Computed values

crystal; space group; method; remark; hole eff. mass (directional harmonic avg.) [mₑ]
monoclinic Ag₂AuF₆K₃; C2/m, monoclinic; r²SCAN; doubtful; 6.836